{"formula": "Ga2Zn3Rh2", "sg": "C2/m", "xc": "r2SCAN", "density of states at the Fermi energy [per eV per atom]": 0.26}
{"formula": "Y2AgZn4Ga3", "sg": "P-4m2", "xc": "r2SCAN", "density of states at the Fermi energy [per eV per atom]": 0.30}
{"formula": "Pd3Nb2", "sg": "I4/mmm", "xc": "r2SCAN", "density of states at the Fermi energy [per eV per atom]": 0.62}
{"formula": "Y6GeAs2Te3", "sg": "C2/m", "xc": "r²SCAN+rVV10", "density of states at the Fermi energy [per eV per atom]": 0.33}
{"formula": "InAg5Mg2", "sg": "Pbam", "xc": "r2SCAN", "density of states at the Fermi energy [per eV per atom]": 0.26}
{"formula": "Ba7Al13", "sg": "P-3m1", "xc": "r2SCAN", "density of states at the Fermi energy [per eV per atom]": 0.37}
{"formula": "CoTa2B2", "sg": "Immm", "xc": "r2SCAN", "density of states at the Fermi energy [per eV per atom]": 0.38}
{"formula": "ZnAg3", "sg": "P63/mmc", "xc": "r2SCAN", "density of states at the Fermi energy [per eV per atom]": 0.24}
{"formula": "K3Sc2HfTe6", "sg": "C2/m", "xc": "r²SCAN+rVV10", "density of states at the Fermi energy [per eV per atom]": 0.44}
{"formula": "Sn9Mg2O13", "sg": "C2/m", "xc": "r2SCAN", "density of states at the Fermi energy [per eV per atom]": 0.044}
{"formula": "Au10Cu2Sr", "sg": "Fmmm", "xc": "r2SCAN", "density of states at the Fermi energy [per eV per atom]": 0.24}
{"formula": "PtPd9Sc2", "sg": "P4/mmm", "xc": "r2SCAN", "density of states at the Fermi energy [per eV per atom]": 0.68}
{"formula": "Au3CaGe", "sg": "P4/nmm", "xc": "r2SCAN", "density of states at the Fermi energy [per eV per atom]": 0.41}
{"formula": "MnPtCu4", "sg": "C2/m", "xc": "r2SCAN", "density of states at the Fermi energy [per eV per atom]": 0.34}
{"formula": "Al3NiZr2", "sg": "P63/mmc", "xc": "r2SCAN", "density of states at the Fermi energy [per eV per atom]": 0.60}
{"formula": "YAsS", "sg": "I4/mmm", "xc": "r2SCAN", "density of states at the Fermi energy [per eV per atom]": 0.083}
{"formula": "SnPdCa", "sg": "P-62m", "xc": "r2SCAN", "density of states at the Fermi energy [per eV per atom]": 0.43}
{"formula": "YMnSe3", "sg": "Pnma", "xc": "r2SCAN", "density of states at the Fermi energy [per eV per atom]": 0.26}
{"formula": "PuSbOSe2", "sg": "P4/nmm", "xc": "r²SCAN+rVV10", "density of states at the Fermi energy [per eV per atom]": 0.60}
{"formula": "Fe2NiKCl8", "sg": "C2/m", "xc": "r²SCAN+U+rVV10", "density of states at the Fermi energy [per eV per atom]": 0.62}
{"formula": "CuNiZrSc", "sg": "F-43m", "xc": "r2SCAN", "density of states at the Fermi energy [per eV per atom]": 0.74}
{"formula": "Fe10YSi2", "sg": "Immm", "xc": "r2SCAN", "density of states at the Fermi energy [per eV per atom]": 0.59}
{"formula": "ordered SrNi2Sb0.5As1.5", "sg": "P-4m2", "xc": "r2SCAN", "density of states at the Fermi energy [per eV per atom]": 0.61}
{"formula": "Au10Ag2Sr", "sg": "Fmmm", "xc": "r2SCAN", "density of states at the Fermi energy [per eV per atom]": 0.22}